Simulation summary

Ba3O9OsY2 (space group P-3m1, trigonal) / DFT (r2SCAN) (remark: has imaginary modes; may be too low, without LO-TO splitting) / largest phonon frequency in the Brillouin zone 787 cm-1
NbO6V2 (space group P1, triclinic) / r²SCAN+U / largest phonon frequency in the Brillouin zone 879 cm-1 / frequency of the uppermost LO branch as q → 0 873 cm-1 / average phonon frequency ⟨ω⟩ 396 cm-1 / Debye temperature from the mean phonon frequency 759 K / maximum phonon gap 0 cm-1 / zero-point energy 73.6 meV/atom
monazite-type CaO4S / DFT (r2SCAN) / largest phonon frequency in the Brillouin zone 1254 cm-1 / frequency of the uppermost LO branch as q → 0 1254 cm-1 / average phonon frequency ⟨ω⟩ 489 cm-1 / Debye temperature from the mean phonon frequency 937 K / maximum phonon gap 325 cm-1 / zero-point energy 90.9 meV/atom
IrNiO6Pt (space group P-31c, trigonal) / r²SCAN+U (remark: may be too low, without LO-TO splitting) / largest phonon frequency in the Brillouin zone 662 cm-1
AgMgF6 (space group P-1) / DFT (r2SCAN) / largest phonon frequency in the Brillouin zone 620 cm-1 / frequency of the uppermost LO branch as q → 0 615 cm-1 / average phonon frequency ⟨ω⟩ 283 cm-1 / Debye temperature from the mean phonon frequency 542 K / maximum phonon gap 25 cm-1 / zero-point energy 52.6 meV/atom
brannerite-type O6V2Zn / DFT (r2SCAN) / largest phonon frequency in the Brillouin zone 987 cm-1 / frequency of the uppermost LO branch as q → 0 987 cm-1 / average phonon frequency ⟨ω⟩ 398 cm-1 / Debye temperature from the mean phonon frequency 763 K / maximum phonon gap 0 cm-1 / zero-point energy 74.0 meV/atom
EuB2O4 (space group Pbcn) / DFT (r2SCAN) / largest phonon frequency in the Brillouin zone 1575 cm-1 / average phonon frequency ⟨ω⟩ 563 cm-1 / Debye temperature from the mean phonon frequency 1081 K / maximum phonon gap 74 cm-1 / zero-point energy 104.8 meV/atom / isochoric specific heat capacity (298 K) 0.447 J/(g K)
AsBiS3 (space group Pnma, orthorhombic) / r²SCAN+rVV10 / largest phonon frequency in the Brillouin zone 339 cm-1 / frequency of the uppermost LO branch as q → 0 339 cm-1 / average phonon frequency ⟨ω⟩ 167 cm-1 / Debye temperature from the mean phonon frequency 320 K / maximum phonon gap 0 cm-1 / zero-point energy 31.0 meV/atom
K2MnF5·H2O (space group P21/m, monoclinic) / r²SCAN+U / largest phonon frequency in the Brillouin zone 3619 cm-1 / frequency of the uppermost LO branch as q → 0 3619 cm-1 / average phonon frequency ⟨ω⟩ 513 cm-1 / Debye temperature from the mean phonon frequency 983 K / maximum phonon gap 1874 cm-1 / zero-point energy 95.3 meV/atom
Ca2MgNpN4 (space group I4/mmm) / DFT (r2SCAN) / largest phonon frequency in the Brillouin zone 722 cm-1 / frequency of the uppermost LO branch as q → 0 722 cm-1 / average phonon frequency ⟨ω⟩ 323 cm-1 / Debye temperature from the mean phonon frequency 620 K / maximum phonon gap 0 cm-1 / zero-point energy 60.1 meV/atom
MnSeO4 (space group Pnma) / r²SCAN+U / largest phonon frequency in the Brillouin zone 939 cm-1 / frequency of the uppermost LO branch as q → 0 939 cm-1 / average phonon frequency ⟨ω⟩ 379 cm-1 / Debye temperature from the mean phonon frequency 728 K / maximum phonon gap 270 cm-1 / zero-point energy 70.6 meV/atom
GaSc (space group Cmcm, orthorhombic) / DFT (r2SCAN) / largest phonon frequency in the Brillouin zone 248 cm-1 / average phonon frequency ⟨ω⟩ 167 cm-1 / Debye temperature from the mean phonon frequency 320 K / maximum phonon gap 0 cm-1 / zero-point energy 31.0 meV/atom / isochoric specific heat capacity (298 K) 0.411 J/(g K)
Sm(HCO2)3 (space group R3m, rhombohedral) / DFT (r2SCAN) / largest phonon frequency in the Brillouin zone 3053 cm-1 / average phonon frequency ⟨ω⟩ 833 cm-1 / Debye temperature from the mean phonon frequency 1598 K / maximum phonon gap 1349 cm-1 / zero-point energy 155.0 meV/atom / isochoric specific heat capacity (298 K) 0.612 J/(g K)
CoLaSi (space group P4/nmm, tetragonal) / r²SCAN+rVV10 / largest phonon frequency in the Brillouin zone 364 cm-1 / average phonon frequency ⟨ω⟩ 208 cm-1 / Debye temperature from the mean phonon frequency 398 K / maximum phonon gap 81 cm-1 / zero-point energy 38.6 meV/atom / isochoric specific heat capacity (298 K) 0.300 J/(g K)
Li4TiO4 (space group Cmcm) / DFT (r2SCAN) / largest phonon frequency in the Brillouin zone 860 cm-1 / frequency of the uppermost LO branch as q → 0 860 cm-1 / average phonon frequency ⟨ω⟩ 422 cm-1 / Debye temperature from the mean phonon frequency 810 K / maximum phonon gap 35 cm-1 / zero-point energy 78.5 meV/atom
K2MnP2S6 (space group P21/c, monoclinic) / r²SCAN+rVV10 / largest phonon frequency in the Brillouin zone 637 cm-1 / frequency of the uppermost LO branch as q → 0 636 cm-1 / average phonon frequency ⟨ω⟩ 229 cm-1 / Debye temperature from the mean phonon frequency 439 K / maximum phonon gap 98 cm-1 / zero-point energy 42.5 meV/atom
Ba2VO(PO4)2 (space group C2/c) / r²SCAN+U / largest phonon frequency in the Brillouin zone 1141 cm-1 / frequency of the uppermost LO branch as q → 0 1135 cm-1 / average phonon frequency ⟨ω⟩ 442 cm-1 / Debye temperature from the mean phonon frequency 847 K / maximum phonon gap 253 cm-1 / zero-point energy 82.1 meV/atom
BaCuMgF7 (space group P21/c) / DFT (r2SCAN) / largest phonon frequency in the Brillouin zone 579 cm-1 / frequency of the uppermost LO branch as q → 0 574 cm-1 / average phonon frequency ⟨ω⟩ 281 cm-1 / Debye temperature from the mean phonon frequency 539 K / maximum phonon gap 13 cm-1 / zero-point energy 52.3 meV/atom
V2O3(OH)2 (space group C2/m) / r²SCAN+U+rVV10 / largest phonon frequency in the Brillouin zone 3219 cm-1 / frequency of the uppermost LO branch as q → 0 3219 cm-1 / average phonon frequency ⟨ω⟩ 661 cm-1 / Debye temperature from the mean phonon frequency 1268 K / maximum phonon gap 1768 cm-1 / zero-point energy 122.9 meV/atom
CuFe2O2(PO4)2 (space group P21/c) / r²SCAN+U (remark: has imaginary modes; may be too low, without LO-TO splitting) / largest phonon frequency in the Brillouin zone 1077 cm-1
LaO6RhSr2 (space group P21/c, monoclinic) / DFT (r2SCAN) (remark: has imaginary modes; may be too low, without LO-TO splitting) / largest phonon frequency in the Brillouin zone 689 cm-1
BaLa2PtO5 (space group P4/mbm) / DFT (r2SCAN) / largest phonon frequency in the Brillouin zone 693 cm-1 / average phonon frequency ⟨ω⟩ 256 cm-1 / Debye temperature from the mean phonon frequency 490 K / maximum phonon gap 118 cm-1 / zero-point energy 47.5 meV/atom / isochoric specific heat capacity (298 K) 0.278 J/(g K)
Ca2F8Mo (space group C2/m, monoclinic) / r²SCAN+U / largest phonon frequency in the Brillouin zone 627 cm-1 / frequency of the uppermost LO branch as q → 0 627 cm-1 / average phonon frequency ⟨ω⟩ 286 cm-1 / Debye temperature from the mean phonon frequency 550 K / maximum phonon gap 0 cm-1 / zero-point energy 53.3 meV/atom
spodiosite-type AsCa2ClO4 / DFT (r2SCAN) / largest phonon frequency in the Brillouin zone 904 cm-1 / frequency of the uppermost LO branch as q → 0 898 cm-1 / average phonon frequency ⟨ω⟩ 334 cm-1 / Debye temperature from the mean phonon frequency 640 K / maximum phonon gap 298 cm-1 / zero-point energy 62.0 meV/atom
F8In2Mg3 (space group C2/m, monoclinic) / r²SCAN+rVV10 / largest phonon frequency in the Brillouin zone 579 cm-1 / frequency of the uppermost LO branch as q → 0 578 cm-1 / average phonon frequency ⟨ω⟩ 272 cm-1 / Debye temperature from the mean phonon frequency 521 K / maximum phonon gap 0 cm-1 / zero-point energy 50.5 meV/atom
Mg2MnNbO6 (space group P1, triclinic) / r²SCAN+U / largest phonon frequency in the Brillouin zone 788 cm-1 / frequency of the uppermost LO branch as q → 0 781 cm-1 / average phonon frequency ⟨ω⟩ 381 cm-1 / Debye temperature from the mean phonon frequency 730 K / maximum phonon gap 54 cm-1 / zero-point energy 70.8 meV/atom
calcite-type BO3Sc (space group R-3c, rhombohedral) / DFT (r2SCAN) / largest phonon frequency in the Brillouin zone 1383 cm-1 / frequency of the uppermost LO branch as q → 0 1383 cm-1 / average phonon frequency ⟨ω⟩ 536 cm-1 / Debye temperature from the mean phonon frequency 1027 K / maximum phonon gap 270 cm-1 / zero-point energy 99.6 meV/atom
BiGeTe3 (space group P-31m) / r²SCAN+rVV10 / largest phonon frequency in the Brillouin zone 289 cm-1 / average phonon frequency ⟨ω⟩ 107 cm-1 / Debye temperature from the mean phonon frequency 205 K / maximum phonon gap 56 cm-1 / zero-point energy 19.9 meV/atom / isochoric specific heat capacity (298 K) 0.182 J/(g K)
AsCu3F6O2 (space group C2/m, monoclinic) / r²SCAN+rVV10 (remark: has imaginary modes; may be too low, without LO-TO splitting) / largest phonon frequency in the Brillouin zone 784 cm-1
Ta4Fe4Si7 (space group I4/mmm) / DFT (r2SCAN) / largest phonon frequency in the Brillouin zone 492 cm-1 / average phonon frequency ⟨ω⟩ 260 cm-1 / Debye temperature from the mean phonon frequency 499 K / maximum phonon gap 0 cm-1 / zero-point energy 48.3 meV/atom / isochoric specific heat capacity (298 K) 0.283 J/(g K)
C6FeN6Sn2 (space group P-3, trigonal) / r²SCAN+rVV10 / largest phonon frequency in the Brillouin zone 2189 cm-1 / average phonon frequency ⟨ω⟩ 557 cm-1 / Debye temperature from the mean phonon frequency 1069 K / maximum phonon gap 1444 cm-1 / zero-point energy 103.6 meV/atom / isochoric specific heat capacity (298 K) 0.575 J/(g K)
CuO14S2Te2Y2 (space group P-1, triclinic) / DFT (r2SCAN) / largest phonon frequency in the Brillouin zone 1247 cm-1 / frequency of the uppermost LO branch as q → 0 1247 cm-1 / average phonon frequency ⟨ω⟩ 427 cm-1 / Debye temperature from the mean phonon frequency 819 K / maximum phonon gap 218 cm-1 / zero-point energy 79.4 meV/atom